Relaxed structures from a DFT study of GaAlAs2 (P-4m2) with Zn on 3.12% of the Al sites (3.4×10²⁰ cm⁻³); ordered alloy, periodic array of neutral dopants, at the undoped r2SCAN lattice

They can include metastable forms, forms that only their symmetry keeps from distorting, and reference structures, such as a clean host or a free molecule. Many lattices were held, and may come from another functional.

A doped cell (31 Al, 64 As, 32 Ga and 1 Zn atoms), relaxed in r2SCAN on the undoped crystal's lattice:
128
Lattice="8.0284 8.0284 11.3381 8.0284 -8.0284 -11.3381 -8.0284 8.0284 -11.3381" pbc="T T T"
Al 2.007 -1.991 -19.824
As 2.007 0.011 -18.44
Ga 4.011 -4.011 -17.006
Ga 0.027 -0.005 -17.02
Ga 3.987 -0.005 -17.02
As 4.016 -2.007 -15.582
As 0.001 2.007 -15.593
As 4.013 2.007 -15.593
Al 6.02 -2.009 -14.173
Al -2.001 2.007 -14.177
Al 2.007 2.007 -14.181
Al 6.015 2.007 -14.177
As 6.021 -4.013 -12.763
As 2.007 0 -12.763
As 6.023 0 -12.761
As -2.009 4.014 -12.761
As 2.007 4.014 -12.763
As 6.023 4.014 -12.761
Ga 8.023 -8.001 -11.325
Ga 4.018 -4.017 -11.339
Ga 8.023 -4.042 -11.325
Ga 4.014 -0.002 -11.34
Ga 8.028 -0.009 -11.332
Ga -4.014 4.023 -11.332
Ga 0 4.016 -11.34
Ga 4.014 4.016 -11.34
Ga 8.028 4.023 -11.332
As 8.039 -6.021 -9.906
As 4.014 -2.008 -9.916
As 8.032 -2.016 -9.915
As 0 2.007 -9.917
As 4.014 2.007 -9.917
As 8.03 2.007 -9.917
As -4.018 6.031 -9.915
As 0 6.022 -9.916
As 4.014 6.022 -9.916
As 8.032 6.031 -9.915
Al 6.037 -6.021 -8.521
Al 2.007 -2.009 -8.503
Al 6.026 -2.011 -8.504
Al 10.036 -2.023 -8.486
Al -2.009 2.007 -8.504
Al 2.007 2.007 -8.504
Al 6.023 2.007 -8.504
Al -2.011 6.026 -8.504
Al 2.007 6.023 -8.503
Al 6.026 6.026 -8.504
As 6.031 -4.018 -7.092
As 10.035 -4.025 -7.102
As 2.007 0 -7.09
As 6.022 0 -7.091
As 10.035 0.002 -7.093
As -2.008 4.014 -7.091
As 2.007 4.014 -7.09
As 6.022 4.014 -7.091
As 10.035 4.012 -7.093
As -2.016 8.032 -7.092
As 2.007 8.03 -7.09
As 6.031 8.032 -7.092
Ga 4.023 -4.014 -5.675
Ga 8.056 -4.009 -5.682
Ga 12.015 -4.009 -5.682
Ga 4.016 0 -5.667
Ga 8.032 -0.003 -5.668
Ga 12.039 -0.003 -5.668
Ga -0.002 4.014 -5.667
Ga 4.016 4.014 -5.667
Ga 8.032 4.018 -5.668
Ga -0.009 8.028 -5.675
Ga 4.023 8.028 -5.675
As 4.014 -2.009 -4.246
As 8.027 -2.007 -4.244
As 12.044 -2.007 -4.244
As 0 2.007 -4.244
As 4.014 2.007 -4.244
As 8.029 2.007 -4.25
As 12.042 2.007 -4.25
As 0 6.023 -4.246
As 4.014 6.023 -4.246
As 8.027 6.021 -4.244
As -0.001 10.036 -4.249
As 4.015 10.036 -4.249
Al 2.007 -2.001 -2.83
Al 6.023 -2.005 -2.835
Al 10.035 -2.004 -2.836
Al 14.048 -2.005 -2.835
Al 2.007 2.007 -2.826
Al 6.024 2.007 -2.834
Al 10.035 2.007 -2.835
Al 14.047 2.007 -2.834
Al 2.007 6.015 -2.83
Al 6.023 6.02 -2.835
Al 10.035 6.019 -2.836
Al 2.007 10.035 -2.835
As 2.007 0.001 -1.414
As 6.021 -0.002 -1.425
As 10.035 0.001 -1.419
As 14.05 -0.002 -1.425
As 2.007 4.013 -1.414
As 6.021 4.016 -1.425
As 10.035 4.013 -1.419
As 2.007 8.027 -1.42
As 6.02 8.028 -1.423
As 2.007 12.044 -1.42
Ga 4.019 0.027 0.013
Ga 8.025 0.003 -0.001
Ga 12.046 0.003 -0.001
Ga 4.019 3.987 0.013
Ga 8.025 4.011 -0.001
Ga 4.014 8.02 0.006
Ga 8.029 8.027 -0.002
As 4.003 2.007 1.433
As 8.03 2.007 1.424
As 12.041 2.007 1.424
As 4.011 6.012 1.423
As 8.028 6.02 1.422
As 4.013 10.035 1.421
Zn 2.007 2.007 2.835
Al 6.005 2.007 2.817
Al 10.035 2.007 2.833
Al 6.017 6.017 2.835
Al 2.007 10.035 2.836
As 6.012 4.011 4.246
As 10.035 4.013 4.248
As 6.02 8.028 4.247
Ga 8.02 4.014 5.663
Ga 8.027 8.029 5.671
As 8.028 6.02 7.092
